Relaxed structures from a DFT study of interstitial O near the interface of Al2O3 on Al0.25Ga0.75N(0001)

They can include metastable forms and reference structures, such as a clean host or a free molecule. Learned potentials proposed many of the starting structures, and made any amorphous part.

A periodic cell (Al71Ga56H4N75O80), relaxed in r2SCAN:
286
Lattice="11.4785 0 0 -0.4415 11.47 0 -0.3357 -0.4538 23.5157" pbc="T T T"
N 3.49 0.889 0.021
N 5.576 3.18 0.043
N 2.529 4.002 0.129
N 10.948 4.798 0.113
N 7.84 5.497 0.07
N 0.801 10.095 0.064
N 0.355 1.685 0.198
N 8.719 2.401 0.151
N 4.71 6.292 0.206
N 6.919 8.596 0.19
N 6.532 0.166 0.319
N 1.734 7.083 0.28
N 10.039 7.848 0.328
N 3.948 9.331 0.26
N 9.112 10.925 0.332
Al 5.172 1.462 0.731
Ga 2.18 2.181 0.726
Ga 10.472 3.009 0.745
Ga 7.345 3.721 0.689
Ga 4.322 4.466 0.771
Ga 1.217 5.256 0.806
Ga 9.568 6.003 0.807
Ga 6.536 6.766 0.783
Al 3.485 7.575 0.847
Ga 2.565 10.626 0.761
Ga 10.955 11.341 0.806
Al 8.279 0.722 0.88
Ga 0.354 8.355 0.85
Ga 8.665 9.095 0.9
Al 5.663 9.839 0.865
N 5.164 1.395 2.677
N 2.147 2.168 2.703
N 10.506 2.968 2.7
N 7.388 3.726 2.69
N 4.308 4.49 2.732
N 6.513 6.799 2.739
N 3.392 7.558 2.735
N 2.546 10.668 2.724
N 10.942 11.369 2.749
N 8.231 0.682 2.759
N 1.232 5.303 2.761
N 9.604 6.014 2.761
N 0.388 8.306 2.792
N 8.717 9.09 2.816
N 5.653 9.893 2.751
Al 6.493 0.184 3.342
Al 3.437 0.93 3.338
Ga 0.356 1.696 3.347
Ga 5.63 3.194 3.325
Ga 2.541 3.975 3.346
Ga 8.726 2.474 3.35
Ga 10.939 4.745 3.373
Ga 7.824 5.502 3.354
Ga 4.744 6.282 3.357
Al 1.676 7.045 3.374
Ga 10.063 7.806 3.378
Ga 6.944 8.58 3.405
Ga 3.862 9.363 3.35
Ga 0.803 10.113 3.395
Ga 9.155 10.891 3.388
N 6.508 0.177 5.243
N 3.399 0.891 5.256
N 0.3 1.715 5.305
N 8.773 2.471 5.31
N 5.635 3.215 5.289
N 2.534 3.972 5.305
N 10.912 4.7 5.333
N 7.801 5.542 5.307
N 4.786 6.309 5.319
N 1.658 7.034 5.272
N 10.029 7.835 5.329
N 3.83 9.381 5.303
N 0.821 10.121 5.343
N 9.162 10.834 5.34
N 6.98 8.561 5.356
Ga 8.274 0.674 5.92
Ga 5.167 1.43 5.908
Ga 2.084 2.179 5.934
Al 10.494 2.951 5.938
Ga 7.411 3.732 5.915
Ga 4.31 4.505 5.903
Ga 1.203 5.255 5.936
Ga 9.594 6.024 5.913
Al 6.525 6.804 5.907
Ga 3.42 7.576 5.921
Ga 0.34 8.322 5.937
Al 8.728 9.081 5.924
Ga 5.623 9.866 5.916
Al 2.545 10.627 5.929
Ga 11.38 -0.091 5.952
N 10.488 2.89 7.848
N 6.536 6.809 7.792
N 8.751 9.089 7.818
N 2.563 10.602 7.833
N -0.068 -0.07 7.907
N 8.273 0.692 7.877
N 5.152 1.452 7.863
N 2.038 2.211 7.911
N 7.442 3.699 7.869
N 4.257 4.495 7.864
N 1.221 5.222 7.907
N 9.603 6.012 7.855
N 3.425 7.612 7.877
N 0.344 8.305 7.888
N 5.573 9.872 7.866
Ga 5.636 3.24 8.449
Al 2.54 3.963 8.426
Ga 4.767 6.306 8.421
Ga 6.961 8.624 8.432
Ga 6.49 0.19 8.508
Ga 3.388 0.922 8.513
Al 0.309 1.665 8.53
Al 8.742 2.429 8.453
Ga 10.874 4.708 8.491
Ga 7.833 5.523 8.473
Ga 1.671 7.036 8.508
Ga 10.053 7.787 8.507
Al 3.848 9.367 8.482
Ga 0.802 10.085 8.536
Ga 9.185 10.872 8.493
N 8.787 2.414 10.335
N 2.288 3.849 10.317
N 4.851 6.35 10.329
N 5.691 3.276 10.379
N 7.794 5.539 10.43
N 6.956 8.743 10.365
N 3.847 9.391 10.38
N 9.203 10.865 10.433
N 6.44 0.212 10.467
N 3.371 0.889 10.492
N 0.238 1.61 10.481
N 10.763 4.677 10.461
N 1.687 6.994 10.488
N 10.062 7.75 10.459
N 0.849 10.032 10.505
Ga 7.49 3.685 10.927
Ga 1.074 5.218 10.901
Ga 5.124 1.548 11.043
Al 10.442 2.894 11.041
Ga 6.561 6.946 10.967
Ga 3.497 7.562 11
Ga 8.758 9.108 11.007
Al 5.583 9.917 10.999
Ga 8.267 0.651 11.075
Ga 1.991 2.101 11.078
Al 4.798 4.705 11.143
Al 2.557 10.583 11.116
Ga 9.509 6.015 11.191
Ga 0.344 8.248 11.153
Ga -0.531 11.247 11.185
O 3.179 4.236 11.426
H 8.318 0.606 12.607
O 0.999 4.962 12.718
O 6.625 7.421 12.733
O 5.32 9.923 12.737
O 7.43 3.289 12.756
O 3.904 7.429 12.795
O 9.095 8.98 12.829
O 4.798 2.054 12.869
O 10.428 2.927 12.873
O 5.16 4.887 12.878
O 2.59 10.789 12.906
O 1.86 2.349 12.994
O 8.994 6.13 13.023
O -0.239 10.738 12.997
O 0.253 7.877 13.055
Al 8.171 7.687 13.583
Al 5.806 3.381 13.656
Al 0.532 3.487 13.652
Al 5.319 8.313 13.715
Al 8.825 2.838 13.781
Al 4.07 5.993 13.846
Al 0.838 6.357 13.79
Al 4.165 10.769 13.848
Al 3.358 2.202 13.959
Al 10.597 9.204 13.958
Al 1.159 11.174 14.179
O 8.723 1.276 14.645
O 2.427 6.123 14.635
O -0.375 5.448 14.675
O 5.591 0.403 14.831
O 4.144 3.613 14.808
Al 9.331 5.729 14.808
O 6.974 8.592 14.784
O 4.233 9.33 14.87
O 3.154 0.706 14.966
O 5.106 6.827 14.969
O 9.577 7.63 15.006
O 0.467 0.814 15.074
O 6.718 2.913 15.131
O 9.053 3.968 15.07
O 0.766 9.667 15.124
O 9.5 10.2 15.136
Al 10.198 0.446 15.281
O 0.844 3.371 15.392
Al 7.082 1.082 15.468
O 7.531 5.865 15.547
Al 8.027 9.557 15.869
Al 6.526 7.261 16.038
Al 7.522 4.155 16.209
Al -0.117 4.768 16.347
Al 4.543 0.762 16.358
Al 2.367 6.348 16.41
O 7.305 11.028 16.445
Al 0.568 1.949 16.562
Al 4.367 3.888 16.57
Al 4.039 9.037 16.559
O 2.525 8.101 16.722
O 10.332 1.289 16.8
Al 1.005 9.122 16.775
O 9.745 5.713 16.862
O 0.77 6.133 16.933
Al 9.651 7.49 16.93
O 7.995 8.188 17.014
O 6.167 1.343 17.063
O 3.833 2.287 17.104
O 5.943 4.434 17.236
O 5.326 7.979 17.248
O 3.29 5.129 17.29
O 10.823 8.785 17.307
O 3.963 10.671 17.302
O -0.194 3.424 17.559
O 8.504 3.71 17.688
Al 7.18 0.304 17.965
O 1.539 1.335 17.988
Al 9.63 2.395 17.968
O 1.585 9.815 18.363
Al 9.082 5.262 18.58
O 8.503 1.127 18.677
Al 3.268 2.242 18.786
O 9.735 7.149 18.897
Al 5.071 7.593 18.959
Al 10.284 9.211 18.987
Al 1.535 -0.076 19.1
Al 5.89 4.553 19.057
O 5.911 10.712 19.106
O 2.112 3.603 19.201
Al 2.93 5.231 19.243
O 8.691 10.034 19.22
Al 4.094 10.582 19.22
O -0.62 10.93 19.178
Al 0.289 3.381 19.343
O 4.652 5.928 19.313
O 3.749 8.743 19.277
O 1.699 6.575 19.383
O 3.41 0.54 19.47
O 10.583 2.068 19.493
O 4.789 3.194 19.523
O 10.647 4.856 19.512
Al 1.956 8.378 19.537
Al 9.864 0.399 19.576
O 7.527 5.136 19.582
Al -0.167 6.589 19.705
Al 7.117 9.602 19.727
O 6.505 8.01 19.817
O 0.135 8.447 19.965
O 1.588 -0.336 21.02
O 6.709 1.993 21.218
O 0.553 3.538 21.223
O 3.044 5.039 21.178
O 3.989 10.541 21.2
O 9.301 0.533 21.3
O 3.405 2.209 21.438
Al 5.22 2.852 21.411
O 5.79 4.676 21.422
O 2.055 8.597 21.358
O 8.931 3.769 21.472
Al 7.586 5.048 21.518
O 10.827 6.298 21.469
O 7.234 9.679 21.501
Al 3.185 0.384 21.554
O 8.019 6.843 21.613
O 4.823 7.561 21.601
O 10.02 9.202 21.621
Al 0.478 9.524 21.63
Al 10.592 4.472 21.71
Al 8.328 2.039 21.769
Al 2.241 3.559 21.763
Al 6.625 7.994 21.76
Al 4.466 5.814 21.853
Al 3.676 8.93 21.91
Al 9.629 7.464 22.016
Al 8.746 10.399 22.029
H 0.016 1.208 22.692
H 6.222 -0.306 22.808
H 1.363 6.649 22.775

A periodic cell (Al71Ga56H4N75O80, charge -1, net moment 1 μB), relaxed in r2SCAN:
286
Lattice="11.4785 0 0 -0.4415 11.47 0 -0.3357 -0.4538 23.5157" pbc="T T T"
N 3.487 0.89 0.027
N 5.575 3.183 0.057
N 2.525 4.007 0.127
N 10.945 4.806 0.111
N 7.843 5.502 0.081
N 0.798 10.1 0.068
N 0.352 1.691 0.2
N 8.721 2.405 0.163
N 4.709 6.298 0.202
N 6.919 8.601 0.196
N 6.531 0.171 0.322
N 1.731 7.09 0.279
N 10.038 7.853 0.333
N 3.946 9.336 0.259
N 9.11 10.929 0.337
Al 5.168 1.464 0.733
Ga 2.178 2.187 0.722
Ga 10.472 3.019 0.748
Ga 7.345 3.726 0.692
Ga 4.316 4.474 0.766
Ga 1.215 5.261 0.8
Ga 9.569 6.009 0.811
Ga 6.533 6.769 0.781
Al 3.483 7.58 0.84
Ga 2.562 10.629 0.76
Ga 10.952 11.348 0.808
Al 8.278 0.726 0.883
Ga 0.351 8.361 0.852
Ga 8.663 9.099 0.903
Al 5.66 9.843 0.862
N 5.157 1.398 2.678
N 2.139 2.175 2.701
N 10.502 2.978 2.705
N 7.385 3.733 2.693
N 4.301 4.497 2.728
N 6.509 6.806 2.739
N 3.384 7.566 2.73
N 5.648 9.899 2.749
N 2.538 10.674 2.724
N 8.226 0.689 2.762
N 1.225 5.311 2.756
N 9.6 6.022 2.767
N 0.381 8.314 2.794
N 8.712 9.097 2.82
N 10.936 11.378 2.753
Al 6.488 0.19 3.341
Al 3.428 0.937 3.335
Ga 5.624 3.201 3.318
Ga 2.533 3.982 3.34
Ga 3.855 9.37 3.345
Ga 0.351 1.706 3.353
Ga 8.721 2.482 3.353
Ga 10.936 4.754 3.379
Ga 7.819 5.51 3.357
Ga 4.737 6.29 3.35
Al 1.668 7.051 3.371
Ga 10.056 7.814 3.384
Ga 6.938 8.586 3.405
Ga 0.795 10.121 3.397
Ga 9.149 10.898 3.393
N 6.503 0.183 5.239
N 3.385 0.9 5.251
N 0.291 1.728 5.311
N 8.764 2.482 5.312
N 5.626 3.221 5.277
N 2.522 3.981 5.293
N 10.906 4.712 5.338
N 7.792 5.552 5.31
N 4.776 6.321 5.308
N 1.645 7.04 5.267
N 10.016 7.845 5.335
N 3.821 9.393 5.296
N 0.807 10.131 5.343
N 9.151 10.844 5.345
N 6.971 8.569 5.355
Ga 8.264 0.686 5.926
Ga 5.157 1.434 5.895
Ga 2.078 2.194 5.94
Al 10.483 2.965 5.946
Ga 7.396 3.742 5.915
Ga 4.299 4.512 5.887
Ga 1.2 5.262 5.947
Ga 9.586 6.032 5.922
Al 6.511 6.814 5.907
Ga 3.407 7.586 5.911
Ga 0.329 8.329 5.939
Al 8.714 9.092 5.934
Ga 5.613 9.873 5.917
Al 2.533 10.636 5.926
Ga 11.368 -0.078 5.957
N 5.139 1.449 7.839
N 4.244 4.501 7.826
N 6.513 6.819 7.79
N 8.729 9.104 7.829
N 2.547 10.61 7.825
N -0.085 -0.05 7.91
N 8.258 0.712 7.883
N 2.032 2.226 7.915
N 10.47 2.912 7.854
N 7.417 3.711 7.865
N 1.222 5.232 7.917
N 9.593 6.019 7.862
N 3.404 7.628 7.856
N 0.327 8.315 7.885
N 5.559 9.881 7.862
Ga 5.606 3.237 8.429
Ga 4.735 6.313 8.403
Ga 6.473 0.198 8.508
Ga 3.381 0.927 8.505
Al 0.298 1.69 8.53
Al 8.72 2.455 8.462
Al 2.539 3.974 8.464
Ga 10.881 4.728 8.512
Ga 7.814 5.537 8.472
Ga 1.659 7.053 8.518
Ga 10.035 7.799 8.511
Ga 6.936 8.627 8.451
Al 3.832 9.374 8.477
Ga 0.782 10.098 8.531
Ga 9.168 10.892 8.505
N 8.737 2.473 10.342
N 4.741 6.294 10.307
N 5.579 3.272 10.357
N 2.605 3.974 10.363
N 7.78 5.558 10.418
N 6.905 8.715 10.383
N 3.827 9.401 10.368
N 6.423 0.217 10.465
N 3.356 0.896 10.474
N 0.255 1.68 10.467
N 10.84 4.705 10.482
N 1.67 7.021 10.489
N 10.036 7.769 10.453
N 0.819 10.047 10.489
N 9.182 10.895 10.45
Ga 7.374 3.735 10.911
Al 4.338 4.569 10.934
Ga 1.203 5.194 10.912
Ga 2.04 2.215 11.015
Al 10.415 2.934 11.04
Ga 6.46 6.878 10.978
Ga 3.474 7.582 11.024
Ga 8.719 9.116 11.003
Al 5.553 9.923 11.011
Ga 8.241 0.693 11.072
Ga 5.102 1.539 11.059
Al 2.529 10.594 11.088
Ga -0.087 -0.186 11.19
Ga 9.506 6.027 11.191
Ga 0.319 8.255 11.152
H 8.235 0.698 12.604
O 4.68 4.755 12.636
O 7.347 3.445 12.749
O 1.126 4.942 12.741
O 6.553 7.395 12.734
O 5.26 9.966 12.742
O 3.865 7.435 12.81
O 9.058 8.975 12.818
O 4.739 2.081 12.91
O 1.786 2.293 12.919
O 10.368 2.976 12.859
O 2.54 10.78 12.86
O 8.957 6.152 13.015
O 0.232 7.855 13.034
O -0.269 10.709 12.989
Al 0.509 3.474 13.62
Al 5.731 3.528 13.638
Al 8.108 7.696 13.562
Al 5.244 8.367 13.706
Al 8.729 2.882 13.792
Al 0.877 6.361 13.796
Al 3.241 2.027 13.905
Al 4.11 5.966 13.924
Al 4.085 10.82 13.885
Al 10.562 9.157 13.959
Al 1.132 11.085 14.17
O 8.747 1.282 14.609
O -0.387 5.493 14.649
O 2.429 6.175 14.683
O 5.597 0.402 14.849
Al 9.311 5.757 14.8
O 6.994 8.646 14.756
O 3.17 0.527 14.926
O 4.964 4.625 14.942
O 4.157 9.381 14.877
O 3.35 3.344 15.02
O 5.091 7.035 14.956
O 9.567 7.653 15.003
O 0.502 0.768 15.088
O 6.755 2.861 15.066
O 9.02 4.009 15.07
O 0.744 9.59 15.111
O 9.519 10.21 15.12
Al 10.213 0.457 15.255
Al 7.101 1.082 15.447
O 0.652 3.335 15.362
O 7.499 5.897 15.562
Al 8.053 9.572 15.847
Al 6.517 7.321 16.024
Al 7.457 4.154 16.209
Al -0.165 4.754 16.321
Al 4.59 0.759 16.388
Al 2.343 6.334 16.447
O 7.343 11.036 16.438
Al 4.336 3.92 16.496
Al 0.552 1.941 16.561
Al 4.029 9.027 16.555
O 10.325 1.288 16.787
O 2.516 8.09 16.774
Al 1.001 9.109 16.779
O 9.727 5.726 16.858
Al 9.637 7.498 16.932
O 0.745 6.09 16.958
O 7.993 8.22 17.012
O 6.217 1.341 17.061
O 3.917 2.266 17.164
O 5.949 4.365 17.31
O 3.289 5.147 17.349
O 5.329 7.999 17.275
O 10.818 8.785 17.315
O 3.982 10.662 17.327
O -0.192 3.426 17.578
O 8.511 3.71 17.678
Al 7.212 0.295 17.958
O 1.54 1.331 17.972
Al 9.635 2.397 17.966
O 1.583 9.818 18.366
Al 9.075 5.25 18.574
O 8.518 1.127 18.692
Al 3.317 2.25 18.812
O 9.73 7.15 18.902
Al 5.073 7.588 18.974
Al 10.287 9.214 18.99
Al 1.54 -0.067 19.091
Al 5.896 4.529 19.078
O 5.927 10.72 19.112
O 2.128 3.587 19.236
Al 2.934 5.232 19.241
O 8.698 10.035 19.243
Al 4.106 10.583 19.223
O -0.614 10.932 19.183
Al 0.298 3.379 19.345
O 3.754 8.743 19.315
O 4.664 5.925 19.366
O 1.697 6.576 19.396
O 3.408 0.537 19.489
O 10.593 2.066 19.5
O 10.639 4.852 19.532
Al 1.957 8.38 19.537
Al 9.876 0.405 19.587
O 4.801 3.182 19.591
O 7.537 5.125 19.606
Al -0.17 6.587 19.699
Al 7.121 9.602 19.732
O 6.509 8.01 19.831
O 0.133 8.449 19.969
O 1.584 -0.333 21.028
O 0.549 3.535 21.232
O 3.037 5.046 21.191
O 3.998 10.549 21.214
O 9.312 0.537 21.314
O 6.71 1.976 21.253
Al 5.225 2.848 21.437
O 2.051 8.602 21.365
O 3.403 2.204 21.465
O 8.93 3.765 21.487
O 5.8 4.673 21.455
Al 7.59 5.05 21.523
O 10.83 6.305 21.473
O 7.234 9.682 21.509
Al 3.183 0.385 21.552
O 8.021 6.846 21.626
O 4.828 7.568 21.617
O 10.022 9.204 21.633
Al 0.477 9.528 21.629
Al 10.59 4.477 21.696
Al 8.334 2.038 21.78
Al 2.241 3.559 21.753
Al 4.471 5.817 21.837
Al 6.627 7.997 21.765
Al 3.676 8.934 21.903
Al 9.632 7.467 22.018
Al 8.747 10.4 22.032
H 0.009 1.214 22.694
H 6.22 -0.297 22.811
H 1.358 6.657 22.773

A periodic cell (Al71Ga56H4N75O80, charge +1, net moment 1 μB), relaxed in r2SCAN:
286
Lattice="11.4785 0 0 -0.4415 11.47 0 -0.3357 -0.4538 23.5157" pbc="T T T"
N 3.489 0.889 0.024
N 5.576 3.181 0.046
N 2.529 4.003 0.132
N 10.947 4.798 0.121
N 7.84 5.497 0.072
N 0.802 10.093 0.068
N 0.354 1.685 0.202
N 8.718 2.401 0.155
N 4.709 6.292 0.211
N 6.918 8.596 0.193
N 6.532 0.166 0.321
N 1.732 7.082 0.286
N 10.038 7.848 0.336
N 3.946 9.33 0.261
N 9.112 10.925 0.338
Al 5.172 1.461 0.73
Ga 2.18 2.182 0.726
Ga 10.47 3.008 0.747
Ga 7.345 3.721 0.688
Ga 4.322 4.465 0.772
Ga 1.217 5.255 0.809
Ga 9.566 6.003 0.81
Ga 6.536 6.766 0.784
Al 3.484 7.575 0.849
Ga 2.564 10.625 0.761
Ga 10.955 11.34 0.807
Al 8.278 0.721 0.881
Ga 0.353 8.355 0.853
Ga 8.663 9.095 0.903
Al 5.662 9.839 0.864
N 5.163 1.394 2.678
N 2.145 2.169 2.708
N 10.505 2.968 2.705
N 7.388 3.726 2.693
N 4.307 4.49 2.738
N 6.513 6.799 2.742
N 3.39 7.559 2.74
N 2.545 10.667 2.726
N 8.23 0.682 2.763
N 1.231 5.302 2.768
N 9.602 6.014 2.767
N 0.387 8.306 2.797
N 8.715 9.09 2.821
N 5.651 9.893 2.753
N 10.941 11.369 2.752
Al 6.492 0.184 3.34
Al 3.437 0.929 3.333
Ga 0.354 1.696 3.343
Ga 8.724 2.474 3.348
Ga 5.63 3.192 3.32
Ga 2.54 3.975 3.344
Ga 3.861 9.364 3.347
Ga 10.936 4.745 3.371
Ga 7.821 5.502 3.353
Ga 4.744 6.284 3.352
Al 1.674 7.046 3.373
Ga 10.061 7.807 3.376
Ga 6.942 8.58 3.404
Ga 0.802 10.114 3.394
Ga 9.154 10.891 3.386
N 6.506 0.178 5.245
N 3.398 0.889 5.256
N 0.297 1.714 5.307
N 8.771 2.47 5.313
N 5.636 3.213 5.289
N 2.534 3.973 5.315
N 10.909 4.701 5.339
N 7.798 5.543 5.311
N 4.786 6.313 5.319
N 1.655 7.036 5.277
N 10.026 7.836 5.332
N 3.829 9.383 5.306
N 0.818 10.123 5.346
N 9.16 10.835 5.343
N 6.978 8.562 5.36
Ga 11.376 -0.092 5.948
Ga 8.272 0.673 5.916
Ga 5.166 1.428 5.902
Ga 2.081 2.172 5.915
Al 10.49 2.949 5.933
Ga 7.411 3.732 5.91
Ga 4.319 4.508 5.886
Ga 1.198 5.259 5.921
Ga 9.589 6.027 5.909
Al 6.524 6.807 5.904
Ga 3.42 7.579 5.913
Ga 0.335 8.325 5.931
Al 8.726 9.082 5.92
Ga 5.621 9.867 5.912
Al 2.542 10.626 5.926
N 10.486 2.89 7.85
N 6.531 6.811 7.797
N 8.749 9.09 7.82
N 2.559 10.605 7.836
N -0.072 -0.067 7.912
N 8.27 0.692 7.88
N 5.146 1.451 7.864
N 2.033 2.206 7.907
N 7.441 3.698 7.87
N 4.264 4.497 7.857
N 1.214 5.225 7.917
N 9.597 6.014 7.857
N 3.422 7.616 7.877
N 0.339 8.308 7.888
N 5.571 9.875 7.867
Al 2.542 3.959 8.342
Al 8.739 2.428 8.448
Ga 5.638 3.235 8.437
Ga 4.761 6.311 8.41
Ga 6.958 8.629 8.427
Ga 6.487 0.191 8.504
Ga 3.383 0.922 8.505
Al 0.305 1.667 8.521
Ga 10.863 4.706 8.475
Ga 7.826 5.523 8.467
Ga 1.669 7.048 8.494
Ga 10.048 7.789 8.503
Al 3.847 9.372 8.476
Ga 0.797 10.087 8.531
Ga 9.181 10.872 8.489
N 8.789 2.413 10.334
N 2.297 3.88 10.271
N 4.838 6.356 10.33
N 5.696 3.265 10.373
N 7.779 5.536 10.431
N 6.952 8.75 10.365
N 3.844 9.403 10.378
N 9.199 10.866 10.435
N 6.433 0.217 10.469
N 3.353 0.911 10.494
N 0.233 1.62 10.485
N 10.751 4.674 10.458
N 1.688 7.002 10.476
N 10.06 7.748 10.46
N 0.847 10.035 10.505
Ga 7.496 3.676 10.929
Ga 1.001 5.279 10.909
Ga 6.561 6.96 10.968
Ga 3.494 7.585 11.004
Ga 8.755 9.107 11.017
Al 5.582 9.924 11.002
Ga 8.261 0.653 11.077
Ga 5.122 1.544 11.051
Al 10.43 2.894 11.056
Al 4.858 4.714 11.123
Al 2.552 10.583 11.12
Ga 1.95 2.034 11.152
O 3.189 4.186 11.247
Ga 9.487 6.024 11.197
Ga 0.335 8.257 11.159
Ga -0.542 11.228 11.199
H 8.321 0.616 12.608
O 1.103 4.994 12.7
O 6.632 7.414 12.734
O 5.324 9.931 12.739
O 7.404 3.286 12.754
O 3.913 7.445 12.792
O 9.103 8.963 12.833
O 4.751 2.074 12.859
O 10.418 2.957 12.876
O 5.103 4.871 12.863
O 2.588 10.791 12.904
O 1.849 2.41 13.002
O 8.997 6.112 13.025
O -0.238 10.725 13
O 0.262 7.865 13.053
Al 8.182 7.67 13.593
Al 5.779 3.373 13.671
Al 0.487 3.587 13.695
Al 5.339 8.327 13.724
Al 8.802 2.828 13.784
Al 4.081 6.019 13.85
Al 0.866 6.368 13.808
Al 4.164 10.773 13.855
Al 3.33 2.208 13.995
Al 10.6 9.184 13.979
Al 1.157 11.156 14.196
O 8.72 1.261 14.638
O -0.35 5.325 14.594
O 2.453 6.133 14.636
O 5.582 0.422 14.825
O 4.155 3.604 14.823
Al 9.349 5.702 14.815
O 6.995 8.589 14.782
O 4.251 9.336 14.877
O 3.142 0.697 14.97
O 5.127 6.833 14.966
O 9.635 7.6 14.992
O 0.47 0.798 15.08
O 6.723 2.908 15.125
O 9.047 3.95 15.07
O 0.766 9.642 15.121
O 9.502 10.19 15.143
Al 10.199 0.441 15.285
O 0.895 3.356 15.409
Al 7.082 1.078 15.472
O 7.544 5.862 15.538
Al 8.03 9.559 15.882
Al 6.546 7.258 16.046
Al 7.52 4.151 16.211
Al -0.089 4.755 16.346
Al 4.546 0.767 16.369
Al 2.391 6.367 16.409
O 7.296 11.025 16.449
Al 0.58 1.939 16.57
Al 4.363 3.888 16.587
Al 4.059 9.047 16.571
O 2.548 8.112 16.725
O 10.334 1.3 16.793
O 9.773 5.693 16.822
O 0.756 6.194 16.813
Al 1.013 9.108 16.779
Al 9.682 7.474 16.924
O 8.02 8.17 16.996
O 6.171 1.348 17.064
O 3.83 2.285 17.11
O 5.943 4.438 17.235
O 5.344 7.981 17.25
O 3.274 5.127 17.292
O 10.826 8.79 17.307
O 3.971 10.678 17.309
O -0.176 3.427 17.561
O 8.509 3.715 17.685
Al 7.178 0.307 17.973
O 1.544 1.329 17.994
Al 9.632 2.398 17.97
O 1.583 9.809 18.365
Al 9.09 5.26 18.576
O 8.507 1.129 18.674
Al 3.27 2.24 18.798
O 9.74 7.12 18.868
Al 5.076 7.593 18.963
Al 10.29 9.226 18.98
Al 1.539 -0.08 19.106
Al 5.893 4.555 19.063
O 5.913 10.715 19.113
O 2.115 3.601 19.209
O 8.691 10.031 19.214
Al 4.097 10.58 19.233
O -0.618 10.937 19.179
Al 2.93 5.23 19.251
O 4.651 5.928 19.307
O 1.683 6.569 19.348
O 3.75 8.741 19.275
Al 0.293 3.38 19.352
O 3.411 0.537 19.477
O 10.584 2.071 19.491
O 4.789 3.195 19.523
O 10.653 4.853 19.508
Al 1.953 8.373 19.534
Al 9.865 0.404 19.58
O 7.532 5.135 19.58
Al -0.176 6.586 19.714
Al 7.12 9.606 19.736
O 6.509 8.013 19.82
O 0.125 8.441 19.962
O 1.59 -0.343 21.023
O 6.709 1.992 21.219
O 0.552 3.538 21.229
O 3.039 5.048 21.179
O 3.986 10.536 21.204
O 9.301 0.533 21.302
O 3.406 2.211 21.439
Al 5.222 2.852 21.413
O 5.789 4.678 21.419
O 2.051 8.585 21.354
O 8.932 3.769 21.475
Al 7.588 5.049 21.517
O 10.82 6.295 21.472
O 7.237 9.679 21.507
Al 3.184 0.383 21.558
O 8.02 6.843 21.615
O 4.823 7.56 21.602
O 10.021 9.201 21.628
Al 0.476 9.52 21.633
Al 10.59 4.469 21.72
Al 8.328 2.039 21.772
Al 2.241 3.562 21.765
Al 6.625 7.994 21.763
Al 4.466 5.814 21.858
Al 3.671 8.924 21.911
Al 9.627 7.465 22.025
Al 8.748 10.4 22.035
H 0.015 1.208 22.696
H 6.223 -0.307 22.811
H 1.362 6.648 22.78
